Computed values

Ta2NbCN2 (Amm2), (010) surface, 9.2 Å film
functional: MACE-MPA-0 (machine-learned potential)
surface energy: 2.51 J/m2

monoclinic AlB3N2P2 (#8), two-dimensional crystal, 2-layer-thick film
functional: PBE+D3(BJ)
mean distance to the nearest neighbour: 1.614 Å
height between the outermost atoms: 9.471 Å
mean spacing of the layers: 6.086 Å

Ni, (10-10) film, about 9 Å thick
functional: PBE
lattice constant a: 2.482 Å
lattice constant b: 4.087 Å
mean distance to the nearest neighbour: 2.436 Å
height between the outermost atoms: 6.931 Å

rhombohedral Sb (#166), at a (0001) biaxial strain of -2%
functional: PBE
density of states within about 0.4 eV of the Fermi level: 0.275 states/eV per atom